ordered AgTe0.5Se1.5 [Cc, No. 9], (001) surface, 2 Se termination above Ag2Te and, on the other side, Se termination above Ag2Te
functional: r²SCAN+rVV10
average surface energy of the two slab faces: 0.49 J/m²
directionally averaged mean tensile surface stress f: 0.3 N/m

In4Ag2Ca3 [C2/m, No. 12], (20-1) surface, Ca termination above Ag and, on the other side, Ag termination above Ca
functional: r2SCAN meta-GGA
average surface energy of the two slab faces: 0.84 J/m²
directionally averaged mean tensile surface stress f: 0.2 N/m

SnCo3B [Pm-3m, No. 221], (100) surface, CoSn termination above Co2B and, on the other side, Co2B termination above CoSn
functional: r2SCAN meta-GGA
average surface energy of the two slab faces: 1.71 J/m²
directionally averaged mean tensile surface stress f: 1.9 N/m

Gd2Tl [P63/mmc], (10-10) surface, ending in 2 Gd over GdTl and, on the other side, ending in GdTl over GdTl
functional: r2SCAN meta-GGA
average surface energy of the two slab faces: 1.10 J/m²
directionally averaged mean tensile surface stress f: 0.8 N/m

Al3VTi2 [Cmmm, No. 65], (110) surface, half a plane of Al termination above V and, on the other side, half a plane of Al termination above Ti, Al and Ti
functional: r2SCAN meta-GGA
average surface energy of the two slab faces: 2.06 J/m²
directionally averaged mean tensile surface stress f: 1.1 N/m

Hg5Se4S [R3m], (01-12) surface, ending in Se over Hg, Se, Hg and S and, on the other side, ending in Hg over Se, Hg, Se, Hg and S
functional: r²SCAN+rVV10
average surface energy of the two slab faces: 0.40 J/m²
directionally averaged mean tensile surface stress f: 0.1 N/m

α-Ga5Fe6, (110) surface, half a plane of Ga termination above FeGa and, on the other side, half a plane of Ga termination above Fe
functional: r2SCAN meta-GGA
average surface energy of the two slab faces: 1.84 J/m²
directionally averaged mean tensile surface stress f: 1.5 N/m

MoGaCa2O6 [P21/c, No. 14], (001) surface, 2 O termination above GaMo and, on the other side, Ca2O2 termination above 2 O
functional: r²SCAN+U
average surface energy of the two slab faces: 1.28 J/m²
filled surface-state position with respect to the VB maximum: 0.23 eV
directionally averaged mean tensile surface stress f: 0.9 N/m

PdMg4Y5 [P4/mmm, No. 123], (001) surface, Y termination above Pd and, on the other side, Mg termination above Y, Mg, Y and Mg
functional: r2SCAN meta-GGA
average surface energy of the two slab faces: 0.95 J/m²
directionally averaged mean tensile surface stress f: 1.3 N/m

Ga2Mn5B2 [Cmce, No. 64], (110) surface, Mn termination above Mn and B and, on the other side, Mn termination above B
functional: r2SCAN meta-GGA
average surface energy of the two slab faces: 1.93 J/m²
directionally averaged mean tensile surface stress f: 2.0 N/m

LuB2C2 [P4/mbm], (100) surface, ending in Lu over B and, on the other side, ending in B over C
functional: r2SCAN meta-GGA
average surface energy of the two slab faces: 2.42 J/m²
directionally averaged mean tensile surface stress f: 0.2 N/m

Ni2La3As2N3 [I4/mmm, No. 139], (101) surface, La termination above N and La and, on the other side, Ni termination above As
functional: r2SCAN meta-GGA
average surface energy of the two slab faces: 1.25 J/m²
directionally averaged mean tensile surface stress f: -0.1 N/m